Within hybrid DFT (HSE06), F on the N site next to Mn on the Ga site (F_{N}–Mn_{Ga}) in gallium mononitride (GaN) (charge +1, spin 5/2, about Cs symmetry, nucleus: Ga with 4 N at 1.91 to 1.97 Å, 3.2 Å from the atom with the most spin, mean of 2 alike) is found to have a C_Q(⁶⁹Ga) of 9.25 MHz, a η_Q of 0.77, a local spin population from Voronoi analysis of 0.008 electrons, an integrated s spin density inside the atomic PAW sphere of 0.003 electrons, a l = 1 component of the spin population in the atom's PAW sphere of 0.003 electrons and a d-orbital spin population in the atom's PAW sphere of 0.002 electrons.
Au on the Ga site (Au_{Ga}) in beta-gallium sesquioxide in C2/m, #12 (charge +1, spin 1/2, on the Ga site with 6 O at a mean 2.00 Å, about C1 symmetry, nucleus: Ga with 4 O at 1.83 to 1.85 Å, 3.42 Å from the atom with the most spin) was studied in r2SCAN on HSE06 geometries, where its C_Q(⁶⁹Ga) equals 12.1 MHz and its local spin population from Voronoi analysis equals 0.002 electrons.